Calculated properties

non-crystalline InGaZnO$_{4}$, O atom (bonded to 1 In, 1 Ga and 2 Zn; 3.39 Å from the defect) at an O vacancy (charge +2; the missing O was bonded to 2 Ga and 1 Zn; nearest metals Ga at 2.3 Å, Zn at 2.6 Å, Ga at 3.0 Å, Ga at 3.4 Å and Zn at 3.4 Å); LAK on r2SCAN geometries (remark: such values missed their lab check; a learned potential made the glass); ¹⁷O C_Q: 2.04 MHz